Calculated properties

Compound; Symmetry; Case; Theory; Remark; Result
reaction of H3O⁺(aq) with the low-k SiOCH model cluster Si(CH3)3-OH that hydrolyzes the Si–O bond; -; 3 additional explicit water molecules, 1 M etchant, direct pathway without adduct formation; PBE0-D3(BJ)/SMD//B3LYP-D4; "this method missed its lab check; probably too high, as the hydronium must stay beside the bond"; "Gibbs energy change ΔG for forming the prereaction complex from the separated reactants at 25 °C 24.7 kJ/mol; Gibbs energy of the transition state relative to the separated reactants (Si-O forms and Si-O breaks, 25 °C) 73.1 kJ/mol"
freestanding HfO2 membrane with (011) faces and 3 cation layers, derived from the centrosymmetric Pbcn polymorph; -; indexing cell: 4.9 × 5.7 × 5.2 Å, adsorbates: none; r²SCAN+rVV10; "not checked against measurements; it may have no barrier to the lower form; only metastable"; "in-plane surface stress τ in the direction of the 4.90 Å cell vector (positive in tension) 0.10 N/m; surface stress perpendicular to the 4.90 Å cell edge (tensile positive) 0.05 N/m; magnitude of the surface shear stress along the 4.90 Å cell edge 0.39 N/m"
F-covered Cu(100) at a coverage of 1.0 F atoms/nm², starting from the clean surface; -; removal of one surface atom as CuF(g), 1.01 nm² surface cell; r²SCAN+rVV10; "not checked against measurements; an upper bound"; removal energy at the easiest site found, with any ligands taken from the surface 4.55 eV
CH3N(CH3)CH2CHN(CH3)CH3 on Al-terminated NiAl(100); -; -; optB88-vdW//rev-vdW-DF2; the same calculation in rev-vdW-DF2 missed its lab check; ΔEf (vs. CH4(g), NH3(g), H2(g)) 3.71 eV
Rh; #225; interstitial N paired with Al substituting for Rh, supercell size: 108 sites; PBEsol on rescaled r²SCAN geometries; "not checked against measurements; only an order of magnitude, with no vibrational entropy"; "log10 of the equilibrium association constant K = [XY]/([X][Y]) in dilute solution at 100 °C (pair and free-solute concentrations per host atom) 2.8; log10 of the equilibrium association constant K = [XY]/([X][Y]) in dilute solution at 400 °C (pair and free-solute concentrations per host atom) 2.2"
vacant O site near the junction of Si4O5N2 with the (001) surface of Si; -; 1.3 Å into the Si from interface 2, total charge 0, reaction: Si-Si + H2 → Si-H + H-Si; r²SCAN + harmonic transition-state theory; "one path at one site in one model; only H's modes are counted; no tunnelling; not checked against measurements"; "forward H/D kinetic isotope effect at 125 °C 2.6; forward H/D kinetic isotope effect at 400 °C 2.2; factor by which the reverse reaction is faster with hydrogen than with deuterium at 125 °C 2.5; factor by which the reverse reaction is faster with hydrogen than with deuterium at 400 °C 1.9"
first-order saddle point on the gas-phase protolysis pathway from SiI2(OCH3)2 + HI to SiI3OCH3 + CH3OH; -; S = 0 pathway; ωB97X-D3(BJ); -; "Si-O distance (breaking bond) 1.77 angstrom; Mayer bond order for the Si-O bond being cleaved 0.85; H-I distance (breaking bond) 2.11 angstrom; Mayer bond order for the H-I bond being cleaved 0.35; r(Si–I) for the bond being formed 3.05 angstrom; MBO(Si···I) for the bond being formed 0.44"
one P atom on unsupported pristine monolayer MoS2 in the 1H phase; -; translocation transition state; HSE06-D3(BJ) on r²SCAN+rVV10 geometries; -; "magnetic moment from the integrated net spin density 1 μB; calculated E_gap(Γ) for a sheet supercell of 81 atoms 0.54 eV"
Nb; Im-3m; Rh migration by the interstitial mechanism; optB86b-vdW on r²SCAN geometries; not checked against measurements; formation energy of the highest transition state for Rh migration, referenced to bulk Rh 2.34 eV
zinc-blende GaP; F-43m; Te on P's site next to interstitial H, charge 0, atom: Ga with 1 H at 1.62 Å, 3 P at 2.34 Å and 1 Te at 3.03 Å, 1.6 Å from the defect; HSE06 ΔSCF on r²SCAN geometries; "such values missed their lab check, which had only other elements; one k-point can split like atoms by about 0.3 eV"; Ga 2p core-level shift relative to the perfect crystal -0.47 eV
B1 MgO; -; Sn_i, ground-state configuration along the migration path; GGA-PBEsol; not checked against measurements; "minimum eigenvalue of the elastic dipole tensor P(q = +2), electron chemical potential at the VBM (positive for a defect that expands the host) 36.5 eV; middle principal elastic dipole moment at charge +2, Fermi level at VBM (sign convention: positive expands the crystal) 36.5 eV; maximum principal elastic dipole, charge +2, EF − E_VBM = 0 (positive for expansion) 43.4 eV"
amorphous In-Ga oxide (In:Ga = 1:2); -; "Ga atom (bonded to 5 O; to 4 O without the defect; 2.67 Å from the defect) at interstitial H (charge +1; as a hydroxyl; nearest metals Ga at 2.2 Å, Ga at 2.4 Å, Ga at 2.7 Å, Ga at 2.7 Å and Ga at 2.8 Å)"; r²SCAN; "not checked against measurements; a learned potential made the glass; includes a lasting rearrangement of the glass; without the cell's charged background, about 0.2 eV higher per unit of positive charge; with the core hole its sign may differ"; "initial-state Ga 1s core-level binding energy shift relative to the Ga average in the defect-free film -0.17 eV; initial-state chemical shift of the Ga 1s XPS binding energy from the same atom's defect-free value 0.01 eV"
wurtzite ZnO; P63mc; Pt on Zn's site, neutral, 2 unpaired electrons, Pt relaxed off the site, 1e20 defects/cm³; r²SCAN + T-matrix and Boltzmann transport; "this method missed its lab check; leaves out scattering by the defect's spin or reorientation; rough, as an atom is too loosely held to be harmonic"; "in-plane (⊥ c) lattice thermal conductivity at room temperature 22.3 W/m-K; lattice thermal conductivity along the c axis at room temperature 24.6 W/m-K"
porous organosilicate glass (SiCOH) with two methyl groups to three Si (modelled as Si27C18O45H54); -; reaction Si-CH3 + H2S → Si-SH + CH4 of one molecule with one Si-CH3 bond, at one 1.84 Å bond picked as typical, with the attacked Si bonded to O at 1.62, O at 1.62, O at 1.64 and C at 1.84 Å, and the leaving C to H at 1.09, H at 1.09, H at 1.10 and Si at 1.84 Å at angles of 111°, 111° and 111° to the bond; PBE0-D3(BJ) on r²SCAN+rVV10 geometries; "the same calculation in r2SCAN+rVV10 missed its lab check on reaction energies; the glass is a bond-switching model"; energy of reaction (referenced to the free gas and pristine glass, with the byproduct desorbed to the gas phase, negative when favorable) -0.65 eV
NH2/NH-terminated β-Si3N4(0001) (6.0 NH2 nm⁻², 6.0 NH nm⁻²); -; band of the N-H stretch of weakly hydrogen-bonded NH bonded to two Si (one mode per cell) at the reacting site after the step N-H* + SiHCl3 → N-SiHCl2* + HCl, cell area 1.5 nm²; GGA-PBEsol; "not checked against measurements; the product may have lower forms; rough, from few k-points"; in-plane IR intensity per cell (x + y) 110 km/mol
a single Na adatom on TiN(111), with a full layer of O in the places of the next N; -; -; r²SCAN+rVV10; "this method missed its lab check on barriers; an idealized termination"; Ea for hopping along the fast-diffusion direction 0.150 eV
reaction AlH2(Cp)* → AlH(Cp)* + H* on Al-terminated D023-ZrAl3(110); -; -; harmonic transition-state theory on RPBE//rev-vdW-DF2; -; "200 °C forward rate constant, log10(k/s⁻¹) 10.4; 300 °C forward rate constant, log10(k/s⁻¹) 11.0; 400 °C forward rate constant, log10(k/s⁻¹) 11.4; log10 of the reverse rate constant in s⁻¹ at 300 °C, per site at unit coverages 11.6; base-10 logarithm of the reactive sticking coefficient at 300 °C 0.0"
hydrogen interstitial defect in a-Sn-Zn-O, Sn/Zn = 2/1; -; mean over 4 sites with 1 Sn + 1 Zn around the site, Fermi level at the conduction band minimum, against ½H2; HSE; "a learned potential made the glass; not checked against measurements"; E_f (q = -1, hydride only at q = -1) 1.68 eV
Al3Ni2; #164; hafnium diffusion by exchange with a vacancy, Hf_Ni + V_Ni start, lowest-energy pair with Hf on the Al site, rich limits from the elemental phases or spontaneous vacancy formation, competing phases ignored; optB86b-vdW on r²SCAN geometries; "the same calculation in r2SCAN missed its lab check; may not be converged with the cell's size; an upper bound; diffusion in real samples may be far faster"; "activation energy of diffusion with equilibrium vacancies, Ni-rich 2.56 eV; activation energy of diffusion with equilibrium vacancies, Al-rich 1.01 eV"
W at the Σ9 (114)[1-10] symmetric tilt grain boundary in fcc Ir; -; one solute atom per 1.25 nm²; GGA-PBEsol; "only its sign in r2SCAN was checked against measurements; the parted cell's thin grains changed as it relaxed"; effect of solute on work of separation, per solute atom, Rice-Wang (positive = cohesion-enhancing, negative = embrittling), without solute rearrangement to other surface sites 0.86 eV
amorphous InZnO_x (In/Zn = 1/5); -; "Zn atom (bonded to 4 O; 1.98 Å from the defect) at an O vacancy with one H 4.0 Å away (charge -1; as H on metal; the missing O was bonded to 4 Zn; the metals nearest to the vacant site are In at 1.9 Å, Zn at 2.0 Å, Zn at 2.0 Å, Zn at 2.0 Å and In at 3.2 Å)"; r²SCAN; "such values missed their lab check; a learned potential made the glass; it may ionize in a larger cell; metals trap two of the electrons, and in HSE06 such forms are almost never as stable as charge +1"; "nuclear quadrupole coupling constant C_Q of ⁶⁷Zn -15.8 MHz; electric field gradient asymmetry parameter 0.68"
α-cristobalite SiO2(101) with 4.9 single silanols per nm²; -; "reaction O-AlEt2* + H → O-AlEt* + C2H6 (ligand's removal by a hydrogen atom; following O-H* + AlEt3 → O-AlEt2* + C2H6; the grafted Al is bonded to one O and one OH of the surface), 1.63 nm² cell"; HSE06-D3(BJ)//r²SCAN+rVV10; not checked against measurements; "E_act (adsorbed reactants → TS) 0.85 eV; barrier height measured from the separated reactants 0.90 eV; reverse activation energy relative to the adsorbed products 2.15 eV; overall activation energy (maximum energy increase from any state to any later state, including desorption) 0.90 eV"
bare (111)-oriented palladium surface; -; "Si atom (in SiH; bonded to H, and to 3 Pd of the surface) of reacted SiH2I2 (split into SiH (on Pd), H (on Pd) and 2 × I (on Pd)), adsorbed at a surface density of 0.95 × 10¹⁴ per cm²"; r²SCAN ΔSCF on r²SCAN+rVV10 geometries; "its lab check passed, but had no case like this; other products may be lower"; EB(Si 2p3/2) (EF = 0, calibrated to one experimental line) 99.42 eV
H2 adsorbed on (112)-oriented, Si-terminated tetragonal WSi2 after prior adsorption of 9.6 H atoms/nm²; -; surface cell area 1.24 nm²; rev-vdW-DF2; -; H-H bond length of the adsorbed species 0.75 angstrom
hydroxylated hexagonal La2O3(0001), with 10.0 OH per nm²; -; "band of the bend of OH bonded to three La (the 3rd highest in wavenumber of 3 such; 2 modes per cell) at the reacting site before the step O-HfCl3* + H2O → O-HfCl2(OH)* + HCl (earlier: HfCl4 binds at O-H and loses Cl as HCl), 1.2 nm² cell"; GGA-PBEsol; "such values missed their lab check in r2SCAN+rVV10; one of several forms of this termination; less sure, as it couples to atoms that were held"; intensity-weighted ⟨ν̃_harm⟩ 614 cm-1
Ge(100)-(2×1):SH,H with one SH and one H per dimer and the SH groups aligned along one side of the row; -; reaction S-H* + ZnEt2 → S-ZnEt* + C2H6 (first ligand exchange), 1.28 nm² surface cell; HSE06-D3(BJ)//r²SCAN+rVV10; not checked against measurements; "precursor-state adsorption energy before reaction (negative = bound) -0.73 eV; reaction energy after desorption of the gaseous product, relative to the separated reactants -1.89 eV; best-site reaction energy including product desorption, from separated reactants to separated products (best of the sites found) -2.00 eV; reaction energy ΔE, separated reactants → adsorbed products (before desorption) -2.14 eV; energy required to desorb the gaseous product 0.26 eV"
homogeneous gas reaction IrH(PF3)4 + H → Ir(PF3)4 + H2 (abstraction by H); -; -; transition-state theory with Eckart tunneling on PW6B95-D3(BJ)//ωB97X-D3(BJ); "not checked against measurements; strong spin-orbit coupling is left out"; "log10 of the high-pressure-limit rate constant (cm³ molecule⁻¹ s⁻¹) at 100 °C -11.0; log10 of the high-pressure-limit rate constant (cm³ molecule⁻¹ s⁻¹) at 200 °C -10.9; log10 of the high-pressure-limit rate constant (cm³ molecule⁻¹ s⁻¹) at 300 °C -10.8; log10 of the high-pressure-limit rate constant (cm³ molecule⁻¹ s⁻¹) at 400 °C -10.7"
hydrogen-terminated 4H-SiC(11-20) surface; -; "reaction SiH4(g) + H* → SiH3* + H2(g) (exchange with a surface group; the molecule's Si atom gives one of its own H atoms to the leaving group, and takes the surface's) at a surface Si atom, 1.07 nm² supercell"; r²SCAN+rVV10; its k-points omit Γ, so the gap may be too wide; "calculated pre-reaction bandgap of the thin slab with surface states included 3.95 eV; calculated gap between the highest occupied and lowest unoccupied levels of the reacted thin slab (surface states included, any gaseous product removed) 3.92 eV"
MoSi2; I4/mmm; Mg migration by the interstitial mechanism; RPBE on r²SCAN geometries; not checked against measurements; "Em in the (001) plane 1.85 eV; upper-bound activation energy for migration in three dimensions 3.51 eV"
Pca2₁ ZrO2 with La on 9.38% and V on 9.38% of the cation sites; -; fully relaxed, single Zr26La3V3O64 SQS; r²SCAN; "not checked against measurements; the polar phase is strongly distorted"; "lattice parameter a 5.419 angstrom; lattice constant b 5.099 angstrom; c lattice parameter 5.147 angstrom"
zinc-blende GaAs; #216; Si_As-Ga_As, charge +1, spin 1, about Cs symmetry, nucleus: Ga with 3 Ga at 2.55 to 2.59 Å, part of the defect and with the most spin; PBEsol on HSE06 geometries; "the ground state is unsure; a mean over unlike nuclei or directions; not a gapped ground state in this method; the isotropic part lacks core polarization"; "isotropic hf interaction constant a of ⁶⁹Ga -40.1 MHz; anisotropic part (A∥ − a_iso)/2 of the ⁶⁹Ga hyperfine interaction -30.1 MHz"
amorphous mixed oxide of indium, gallium and zinc in the atomic proportions 1:1:2; -; "In atom (with a share of the trapped electrons; neighbours O at 2.10, 2.20 and 2.21 Å; nearest metal In at 2.86 Å; 1.7 Å from the defect) at an O vacancy with one H 3.1 Å away (charge -1; as H on metal; the missing O was bonded to 1 In, 1 Ga and 2 Zn; the metals nearest to the vacant site are In at 1.7 Å, In at 2.1 Å, Zn at 2.2 Å, Ga at 2.7 Å and Zn at 3.2 Å)"; LAK ΔSCF on r²SCAN geometries; "not checked against measurements; a learned potential made the glass; metals trap two of the electrons, and in HSE06 such forms are almost never as stable as charge +1; includes a lasting rearrangement of the glass; without the cell's charged background, about 0.2 eV higher per unit of positive charge"; ΔEB(In 3d) with respect to the pristine-film In average -0.18 eV